Simulation summary

formula	space group	functional	formation energy [eV per atom]
C3Li2N6Th	P3_112	r2SCAN	-0.74